[DFT-PBE] lanthanum antimonide (P6_3/mmc): magnetic moment per atom = 0.00 μB per atom
[DFT-PBE] AgGaSeS (P21/c): magnetic moment per atom = 0.00 μB per atom
[r²SCAN+rVV10] Rb2CoVS4 (Fddd) (remark: the magnetic order is undecided): magnetic moment per atom = 0.00 μB per atom
[r²SCAN+rVV10] KTlMnCl6 (Pc): magnetic moment per atom = 0.00 μB per atom
[DFT (r2SCAN)] Ta2CAs (P6_3/mmc): magnetic moment per atom = 0.00 μB per atom
[r²SCAN+U] cobalt manganite (I4_1/a): magnetic moment per atom = 0.71 μB per atom [observed: CoMn2O4 (spinel): saturation moment per atom = 0.014 μB (4 K)]
[DFT (r2SCAN)] La3Re2O10 (C2/m): magnetic moment per atom = 0.00 μB per atom
[DFT (r2SCAN)] LaIr2 (Fd-3m): magnetic moment per atom = 0.00 μB per atom
[DFT (r2SCAN)] Tl4WO5 (Pc): magnetic moment per atom = 0.00 μB per atom
[DFT-PBE] Li2Sc4InAl (P4/mmm): magnetic moment per atom = 0.00 μB per atom
[DFT-PBE] EuGd2O4Br (P4/mmm): magnetic moment per atom = 0.00 μB per atom
[DFT (r2SCAN)] NaMn4P3 (P4/mmm): magnetic moment per atom = 0.00 μB per atom
[DFT (r2SCAN)] Pd2AgGa (P4/mmm): magnetic moment per atom = 0.00 μB per atom
[DFT (r2SCAN)] BeZn2As2 (P-4m2): magnetic moment per atom = 0.00 μB per atom
[DFT (r2SCAN)] Li2MgNi2O5 (Cm): magnetic moment per atom = 0.20 μB per atom
[r²SCAN+U+rVV10] Sr2CoO2Br2 (I4/mmm): magnetic moment per atom = 0.00 μB per atom
[HSEsol] AgTaSe2 (P6_3/mmc): magnetic moment per atom = 0.00 μB per atom
[r²SCAN+rVV10] Li2MgBr4 (Cmmm): magnetic moment per atom = 0.00 μB per atom
[r²SCAN+U] Cr2O3(AsO4) (P-1): magnetic moment per atom = 0.00 μB per atom
[DFT (r2SCAN)] SnMo4O6 (P4/mbm): magnetic moment per atom = 0.00 μB per atom
[DFT (r2SCAN)] divanadium hydride (P4_2/nnm): magnetic moment per atom = 0.00 μB per atom
[r²SCAN+U] NaBiMnO4 (P4/nmm) (remark: the magnetic order is undecided): magnetic moment per atom = 0.43 μB per atom
[DFT (r2SCAN)] Ca2Cu2O5 (Cmcm): magnetic moment per atom = 0.00 μB per atom
[r²SCANh] Ba2PbTiO5 (P4mm): magnetic moment per atom = 0.00 μB per atom